DFT results

With LDA, we obtain for Y3Zr2N4 (P-3m1) (remark: doubtful: it includes the strain energy of another functional's geometry) a ΔHf of -1.9 eV/atom.
With MACE-MPA-0 (machine-learned potential), we obtain for Ta3Co2In3 (P-62m) a ΔHf of 0.0 eV/atom.
Calculations on Cu2ZnSiS2Te2 (C2) with B3LYP yield a lowest zone-centre optic mode frequency (negative when imaginary) of 68.53 cm-1.
Calculations on HfTe (P-6m2) with HSE yield a density of states N(E) averaged over approximately EF ± 0.2 eV of 0.070 states/eV per atom.
Calculations on MgZn3STe3 (Pmm2) with PET-OMAD-S (machine-learned potential) yield a ΔHf of -0.6 eV/atom.
Calculations on FeN2 (iron dinitride) (Pnnm) with r²SCAN (remark: doubtful: it relaxed to a cell whose proportions differ from the given one's by over 8%) yield a net magnetic moment μ of 0.6 Bohr magnetons per atom.
Calculations on Ca2Si3O8 (C2/m) with r²SCAN yield a me* of 0.50 mₑ.
With optB88-vdW, we obtain for CsRbH2 (R3m) a me* of 0.47 mₑ.